Computed values

| Crystal | Space group | System | Theory | Remark | Conduction-band discontinuity ΔE_C with respect to CdTe (one-shot GW, lowest-energy surface) [eV] | E_v(CdTe) − E_v (G0W0, lowest-energy facet) [eV] | Limiting energy barrier from CdTe calculated with one-shot GW [eV] |
|---|---|---|---|---|---|---|---|
| Sc2MoO6 | P321 | (10-10) surface, against: CdTe | band alignment in G0W0 (on r2SCAN's bands) | a learned potential puts a cut that couldn't be used 0.10 J/m² lower | -0.84 | 2.89 | -0.84 |